Fe2O3 [R-3c], (0001) surface, 6.6 Å film
functional: DFT (PBE)
E_vac − E_F: 3.88 eV
experiment: Fe2O3 (α, R-3c): work function = 5.4 eV (single crystal, (0001) face, polished and annealed)

PtPBr [P3m1], neutral Pt_{Br} center, 27-atom cell, from the pure elements
functional: PBE+rVV10L
remark: doubtful: it includes the strain energy of another functional's geometry
E_form: 1.98 eV

Pb2CGe [R3m]
functional: DFT (PBEsol)
cell parameter a: 3.292 Å
c: 27.10 Å
crystallographic density D_x: 9.776 g/cc
mean NN distance: 2.317 Å
min. internuclear distance: 1.978 Å

wurtzite ZnSe [P63mc], Sb substituting for Se, under +2% of biaxial strain in the (0001) plane, 1 in 18
functional: DFT-LDA
remark: doubtful: it includes the strain energy of another functional's geometry
substitution energy E_sub: 2.53 eV

ordered PbSe0.5Te0.5 [P4mm], neutral V_{Se} center, 32-atom cell
functional: r2SCAN meta-GGA
mean radial shift ⟨Δr⟩ of the defect's first neighbours (negative if inward): -0.047 Å
largest atomic shift in the host crystal: 0.543 Å

ZnAl6SnN8 [Pm], O substituting for N (site 4 of 6), 1 in 16
functional: LAK
total spin moment per cell: 1 μB
maximum site-projected spin moment: 0.330 μB

ordered ZnS0.25Se0.25Te0.5 [Amm2], neutral V_{Zn} center (next to 2 S and 2 Te), 32-atom cell
functional: DFT (PBE)
mean radial shift ⟨Δr⟩ of the defect's first neighbours (negative if inward): -0.040 Å
largest atomic shift in the host crystal: 0.211 Å

InAlO3 (indium aluminum oxide) [R32]
functional: DFT (PBE)
remark: doubtful
harmonic average of the effective mass of holes over crystal directions: 1.820 m₀

Chevrel-phase LaMo6S8, Br_{S} center (4-fold site), 1 in 16
functional: DFT (PBE)
remark: doubtful
density of electronic states g(E) within roughly 0.4 eV on either side of the Fermi level: 0.185 states/eV per atom

InGaAl2Se6 [Pm]
functional: PET-OMat-S (machine-learned potential)
heat of formation: -0.66 eV atom⁻¹

alpha-CsCl [Pm-3m], neutral O interstitial, 32-atom cell, Cs-rich
functional: PW91
remark: doubtful: it includes the strain energy of another functional's geometry
E_form: 1.26 eV

LuScSi2O7 [C2], neutral V_{O} center (site 3 of 4), 33-atom cell, from the pure elements
functional: r2SCAN meta-GGA
remark: doubtful: it includes the strain energy of another functional's geometry
E_form: 5.82 eV

Cs2SnCl3I3 [Fmm2]
functional: DFT (PBE)
cell parameter a: 11.37 Å
lattice parameter b: 11.53 Å
c: 11.71 Å
crystallographic density D_x: 3.773 g/cc
mean NN distance: 2.969 Å
mean nearest-neighbour distance of Cl: 2.501 Å

ordered Sc0.8Al0.2N [Immm]
functional: r2SCAN meta-GGA
cell parameter a: 3.114 Å
lattice parameter b: 4.459 Å
c: 15.57 Å

Ti-Ag compound Ti2Ag [I4/mmm]
functional: DFT (PBEsol)
density of electronic states g(E) within roughly 0.4 eV on either side of the Fermi level: 0.761 states/eV per atom

GaBN2 [R3m], (11-20) surface, 4.3 Å film
functional: DFT (PBEsol)
electron affinity (EA): 4.33 eV

Ni2SiO4 [Fd-3m]
functional: vdW-DF-C09
calculated widest DOS gap near the Fermi level E_F: 0.724 eV
calculated gap between the highest occupied and lowest unoccupied levels: 0.724 eV

InAlSb2 [R3m], (11-20) surface, 9.1 Å film
functional: HSE06@PBE
IP: 5.00 eV

CaGe2 (calcium germanide) [P-3m1], (11-20) slab, 18.3 Å film
functional: HSE03
remark: doubtful: the k-mesh, or the interpolation on it, may be too coarse
E_vac − E_F: 3.96 eV

monoclinic InSe
functional: DFT-LDA
volume: 24.9 Å3/atom

ordered Hf0.25Zr0.25Ti0.5O2 [C222]
functional: DFT (PBE)
remark: doubtful: it includes the strain energy of another functional's geometry
formation energy referenced to the C222 phases of HfTi3O8 and HfZr3O8: 15.51 meV per atom

GeBi2SeTe3 [R3m]
functional: vdW-DF-C09
heat of formation: -0.25 eV atom⁻¹

Hf2ZrC3 (hafnium zirconium carbide) [Immm]
functional: DFT (PBE)
cell parameter a: 3.303 Å
lattice parameter b: 4.670 Å
c: 9.910 Å
crystallographic density D_x: 10.52 g/cc
mean NN distance: 2.328 Å
min. internuclear distance: 2.325 Å

SnSi2O6 [C2]
functional: rigid-ion Morse (force field)
volume: 14.8 Å3/atom